{"compound": "Pd6AuSn", "space_group": "P4/mmm", "method": "DFT-r2SCAN", "principal component of the electric field gradient at the tin site [×10²¹ V/m²]": -3.51, "η_Q(Sn)": 0.00}
{"compound": "CuNa2As", "space_group": "Cmcm, No. 63", "method": "DFT-r2SCAN", "principal component of the electric field gradient at the sodium site [×10²¹ V/m²]": -0.50, "η_Q(Na)": 0.42, "absolute value of the nuclear quadrupole coupling constant of sodium [MHz]": 1.25, "max. NQR freq. (Na) [MHz]": 0.645, "principal component of the electric field gradient at the copper site [×10²¹ V/m²]": -8.48, "η_Q(Cu)": 0.26}
{"compound": "Tl5I4Br", "space_group": "Immm, No. 71", "method": "r2SCAN+rVV10", "principal component of the electric field gradient at the bromine site [×10²¹ V/m²]": -1.62, "η_Q(Br)": 0.85, "absolute value of the nuclear quadrupole coupling constant of bromine [MHz]": 12.1, "max. NQR freq. (Br) [MHz]": 6.73}
{"compound": "Pt4PdY", "space_group": "P-6m2, No. 187", "method": "DFT-r2SCAN", "principal component of the electric field gradient at the yttrium site [×10²¹ V/m²]": 9.13, "η_Q(Y)": 0.00, "principal component of the electric field gradient at the palladium site [×10²¹ V/m²]": -5.34, "η_Q(Pd)": 0.00, "absolute value of the nuclear quadrupole coupling constant of palladium [MHz]": 85.1, "max. NQR freq. (Pd) [MHz]": 25.5}
{"compound": "FeNiB2", "space_group": "Amm2", "method": "DFT-r2SCAN", "principal component of the electric field gradient at the iron site [×10²¹ V/m²]": -5.14, "η_Q(Fe)": 0.06, "principal component of the electric field gradient at the nickel site [×10²¹ V/m²]": 2.21, "η_Q(Ni)": 0.03, "absolute value of the nuclear quadrupole coupling constant of nickel [MHz]": 8.66, "max. NQR freq. (Ni) [MHz]": 4.33}
{"compound": "AgPd4Co", "space_group": "P4/mmm, No. 123", "method": "DFT-r2SCAN", "principal component of the electric field gradient at the cobalt site [×10²¹ V/m²]": -4.85, "η_Q(Co)": 0.00, "absolute value of the nuclear quadrupole coupling constant of cobalt [MHz]": 49.3, "max. NQR freq. (Co) [MHz]": 10.6, "principal component of the electric field gradient at the silver site [×10²¹ V/m²]": -1.45, "η_Q(Ag)": 0.00}
{"compound": "CaLaTe2", "space_group": "P63/mmc", "method": "r2SCAN+rVV10", "principal component of the electric field gradient at the calcium site [×10²¹ V/m²]": -0.05, "η_Q(Ca)": 0.00, "absolute value of the nuclear quadrupole coupling constant of calcium [MHz]": 0.050, "max. NQR freq. (Ca) [MHz]": 0.011, "principal component of the electric field gradient at the lanthanum site [×10²¹ V/m²]": -0.99, "η_Q(La)": 0.00}
{"compound": "Zn2Ni7Y3", "space_group": "R-3m, No. 166", "method": "DFT-r2SCAN", "principal component of the electric field gradient at the zinc site [×10²¹ V/m²]": -5.70, "η_Q(Zn)": 0.00, "absolute value of the nuclear quadrupole coupling constant of zinc [MHz]": 16.8, "max. NQR freq. (Zn) [MHz]": 5.05}